Calculated properties

| Crystal | System | Method | Remark | Molecular adsorption energy (negative if bound) [eV] |
|---|---|---|---|---|
| Pt(111) (clean surface) | (ethylcyclopentadienyl)(pyrrolyl)ruthenium adsorbed, 1.07 nm² of surface per supercell | optB88-vdW//r2SCAN+rVV10 | not checked against measurements; a lower, reacted state exists; its electronic state is in doubt | -2.10 |